First-principles data

According to DFT-HSE06, P substituting for Se (next to 3 Cd and 1 Zn) in CdZnSSe (space group P3m1) (1 in 8) (remark: doubtful) has a net spin magnetization integrated over the cell of 0.000 Bohr magnetons and a maximum local spin moment of 0.000 Bohr magnetons.
According to DFT-r2SCAN, a neutral v_{Y} center in lanthanum yttriate (LaYO3) (space group #156) (cell size N_atoms = 30) has a net spin magnetization integrated over the cell of 3.001 Bohr magnetons and a maximum local spin moment of 0.586 Bohr magnetons.